DFT-r2SCAN predicts that (110) face of CsCl-type NiAl with an isolated S adatom in each surface cell (A = 93 Å² per surface cell) has a mean Al-S bond length between added atoms and the substrate of 2.43 Å and a mean Ni-S bond length between added atoms and the substrate of 2.24 Å.